Compound & Symmetry & Case & Theory & Remark & Ionization energy [eV] \\
\hline
SrAu2SnSe4 (010) & No. 23 & 15.8 Å thick film & r2SCAN meta-GGA & - & 5.56 \\
Zn2CdS3 (110) & No. 36 & 17.5 Å thick film & DFT-LDA & - & 6.05 \\
In4GaAs5 & I-4 & (100) surface, 14.2 Å film & HISS & - & 5.10 \\
K2TlCl3 (001) & No. 71 & 13.3 Å thick film & HISS & - & 5.96 \\
InAlSe2 & C2/c & (001) surface, 17.2 Å film & HSEsol & - & 5.24 \\
GeTe & - & sheet & r2SCAN meta-GGA & doubtful & 5.60 \\
K2CuCoH6 & - & (11-20) film, thickness ≈ 11 Å, indices referred to the ordered cell, F substituted for the outermost H & HSE06 hybrid DFT & - & 5.37 \\
BeZnTe2 (11-20) & No. 156 & 4.1 Å thick film & DFT (PBEsol) & - & 5.80 \\
Ca2MnBr6 & - & S substituting for Br (next to 2 Ca and 1 Mn) in a sheet, 1 in 18 & DFT-LDA & - & 6.85 \\
Cd2ZnSSe2 (110) & No. 36 & 6.2 Å thick film & DFT (PBEsol) & - & 5.56 \\
BaLaNO & R3m & (11-20) surface, 5.7 Å film & HISS & - & 2.89 \\
Y4N2S2Se (010) & No. 12 & 3.8 Å thick film & r2SCAN meta-GGA & - & 5.66 \\